Q: What does DFT-r2SCAN give for LaScCu10 in Pmmm?
A: The absorption of a small sphere in water (400 to 700 nm) is 23 μm²/μm³ and the absorption of a small sphere in water (700 to 1350 nm) is 4.3 μm²/μm³.

Q: What does DFT-r2SCAN give for La2Am in R-3m?
A: The absorption of a small sphere in water (400 to 700 nm) is 16 μm²/μm³ and the absorption of a small sphere in water (700 to 1350 nm) is 4.1 μm²/μm³.

Task: estimate the DFT-r2SCAN result for LaPdPt in Cmcm.
Answer: absorption of a small sphere in water (400 to 700 nm) 13 μm²/μm³ and absorption of a small sphere in water (700 to 1350 nm) 5.3 μm²/μm³

Task: estimate the DFT-r2SCAN result for TiW in Fd-3m.
Answer: absorption of a small sphere in water (400 to 700 nm) 13 μm²/μm³ and absorption of a small sphere in water (700 to 1350 nm) 6.0 μm²/μm³

Q: What does DFT-r2SCAN give for AcSnH in Cmcm?
A: The absorption of a small sphere in water (400 to 700 nm) is 12 μm²/μm³ and the absorption of a small sphere in water (700 to 1350 nm) is 5.5 μm²/μm³.

Q: What does r2SCAN+rVV10 give for Eu2CdAs2 in Cmc21?
A: The absorption of a small sphere in water (400 to 700 nm) is 6.5 μm²/μm³ and the absorption of a small sphere in water (700 to 1350 nm) is 4.2 μm²/μm³.

Q: What does DFT-r2SCAN give for Rh4Pd5Ge4 in I4/m?
A: The absorption of a small sphere in water (400 to 700 nm) is 16 μm²/μm³ and the absorption of a small sphere in water (700 to 1350 nm) is 5.4 μm²/μm³.

Task: estimate the DFT-r2SCAN result for Y6In2N in Fm-3m.
Answer: absorption of a small sphere in water (400 to 700 nm) 23 μm²/μm³ and absorption of a small sphere in water (700 to 1350 nm) 5.7 μm²/μm³

Q: What does DFT-r2SCAN give for MgPdP in P21/m?
A: The absorption of a small sphere in water (400 to 700 nm) is 14 μm²/μm³ and the absorption of a small sphere in water (700 to 1350 nm) is 11 μm²/μm³.

Q: What does DFT-r2SCAN give for ScTiB3 in Cmcm?
A: The absorption of a small sphere in water (400 to 700 nm) is 14 μm²/μm³ and the absorption of a small sphere in water (700 to 1350 nm) is 8.6 μm²/μm³.

Task: estimate the DFT-r2SCAN result for Ti2Ni2Ga in Immm.
Answer: absorption of a small sphere in water (400 to 700 nm) 13 μm²/μm³ and absorption of a small sphere in water (700 to 1350 nm) 5.2 μm²/μm³

Q: What does DFT-r2SCAN give for BaPt2Sn in Pnma?
A: The absorption of a small sphere in water (400 to 700 nm) is 20 μm²/μm³ and the absorption of a small sphere in water (700 to 1350 nm) is 6.2 μm²/μm³.

Q: What does DFT-r2SCAN give for MgAl2 in P63/mmc?
A: The absorption of a small sphere in water (400 to 700 nm) is 5.0 μm²/μm³ and the absorption of a small sphere in water (700 to 1350 nm) is 1.3 μm²/μm³.

Task: estimate the DFT-r2SCAN result for Mg2NiPd in P4/mmm.
Answer: absorption of a small sphere in water (400 to 700 nm) 20 μm²/μm³ and absorption of a small sphere in water (700 to 1350 nm) 5.1 μm²/μm³

Task: estimate the DFT-r2SCAN result for HfMoAl6 in P4/mmm.
Answer: absorption of a small sphere in water (400 to 700 nm) 7.7 μm²/μm³ and absorption of a small sphere in water (700 to 1350 nm) 2.7 μm²/μm³

Task: estimate the DFT-r2SCAN result for La3Pd2PtIn3 in P-62m.
Answer: absorption of a small sphere in water (400 to 700 nm) 18 μm²/μm³ and absorption of a small sphere in water (700 to 1350 nm) 6.1 μm²/μm³

Task: estimate the DFT-r2SCAN result for La2RhPtP2 in P-6m2.
Answer: absorption of a small sphere in water (400 to 700 nm) 17 μm²/μm³ and absorption of a small sphere in water (700 to 1350 nm) 7.5 μm²/μm³

Q: What does DFT-r2SCAN give for Au4Zn3In in Pmma?
A: The absorption of a small sphere in water (400 to 700 nm) is 9.8 μm²/μm³ and the absorption of a small sphere in water (700 to 1350 nm) is 2.6 μm²/μm³.

Q: What does DFT-r2SCAN give for YAgAu in Cmcm?
A: The absorption of a small sphere in water (400 to 700 nm) is 18 μm²/μm³ and the absorption of a small sphere in water (700 to 1350 nm) is 6.2 μm²/μm³.

Task: estimate the DFT-r2SCAN result for Y5AgAu4 in P4/mmm.
Answer: absorption of a small sphere in water (400 to 700 nm) 31 μm²/μm³ and absorption of a small sphere in water (700 to 1350 nm) 6.4 μm²/μm³

Q: What does DFT-r2SCAN give for La3Mg4Pd4 in Immm?
A: The absorption of a small sphere in water (400 to 700 nm) is 23 μm²/μm³ and the absorption of a small sphere in water (700 to 1350 nm) is 5.0 μm²/μm³.

Q: What does DFT-r2SCAN give for Mg4Pt2InAl in P-6m2?
A: The absorption of a small sphere in water (400 to 700 nm) is 21 μm²/μm³ and the absorption of a small sphere in water (700 to 1350 nm) is 6.4 μm²/μm³.

Q: What does DFT-r2SCAN give for PdZnIn in I4/mmm?
A: The absorption of a small sphere in water (400 to 700 nm) is 24 μm²/μm³ and the absorption of a small sphere in water (700 to 1350 nm) is 2.8 μm²/μm³.

Task: estimate the DFT-r2SCAN result for Hf3CoCu2Al3 in P-62m.
Answer: absorption of a small sphere in water (400 to 700 nm) 14 μm²/μm³ and absorption of a small sphere in water (700 to 1350 nm) 5.4 μm²/μm³

Task: estimate the DFT-r2SCAN result for La2NiPd3Ga2 in P3m1.
Answer: absorption of a small sphere in water (400 to 700 nm) 22 μm²/μm³ and absorption of a small sphere in water (700 to 1350 nm) 7.2 μm²/μm³

Q: What does DFT-r2SCAN give for B19 Mg0.5Cd0.5?
A: The absorption of a small sphere in water (400 to 700 nm) is 5.9 μm²/μm³ and the absorption of a small sphere in water (700 to 1350 nm) is 1.5 μm²/μm³.

Task: estimate the DFT-r2SCAN result for Nb2IrB2 in P4/mbm.
Answer: absorption of a small sphere in water (400 to 700 nm) 9.6 μm²/μm³ and absorption of a small sphere in water (700 to 1350 nm) 4.9 μm²/μm³

Q: What does r2SCAN+rVV10 give for Eu4AsSe3 in I4/mmm?
A: The absorption of a small sphere in water (400 to 700 nm) is 7.5 μm²/μm³ and the absorption of a small sphere in water (700 to 1350 nm) is 5.0 μm²/μm³.

Task: estimate the r2SCAN+rVV10 result for HgSe (mercury selenide) in Pm-3n.
Answer: absorption of a small sphere in water (400 to 700 nm) 11 μm²/μm³ and absorption of a small sphere in water (700 to 1350 nm) 4.1 μm²/μm³

Q: What does DFT-r2SCAN give for Li3Rh2Zn in Fddd?
A: The absorption of a small sphere in water (400 to 700 nm) is 15 μm²/μm³ and the absorption of a small sphere in water (700 to 1350 nm) is 4.8 μm²/μm³.

Task: estimate the r2SCAN+rVV10 result for InTe (indium monotelluride) in P63/mmc.
Answer: absorption of a small sphere in water (400 to 700 nm) 9.5 μm²/μm³ and absorption of a small sphere in water (700 to 1350 nm) 9.5 μm²/μm³

Task: estimate the DFT-r2SCAN result for Au2AgIn in I-4m2.
Answer: absorption of a small sphere in water (400 to 700 nm) 18 μm²/μm³ and absorption of a small sphere in water (700 to 1350 nm) 2.0 μm²/μm³